Computed values

crystal & space group & functional & ΔEf [eV atom⁻¹] \\
\hline
Ag2AlF5 & Immm & PET-MAD-S 1.6 (machine-learned potential) & -2.56 \\